First-principles data

1. monoclinic CsH₂PO₄ in P2₁/m, No. 11: HSE06@PBE calculated widest DOS gap near the Fermi level EF 6.831 eV, calculated energy of the lowest unoccupied state relative to the highest occupied state 6.831 eV
2. trigonal NbWS₃Se in P3m1, No. 156: AM05 D(E) averaged from about 0.4 eV below to about 0.4 eV above EF 0.376 states/eV per atom